## gaseous AsHEt, name: ethylhydridoarsenic
ωB97M-V//ωB97X-D3(BJ) results
As 4p character of the excess-electron orbital in the relaxed anion: 94 %
r.m.s. radius of the attached electron's orbital in the geometry-optimised anion: 1.9 Å

## gaseous AsH2I, name: iodoarsine
ωB97M-V//ωB97X-D3(BJ) results
As 4p character of the excess-electron orbital in the relaxed anion: 62 %
I 5p character of the excess-electron orbital in the relaxed anion: 34 %
r.m.s. radius of the attached electron's orbital in the geometry-optimised anion: 2.4 Å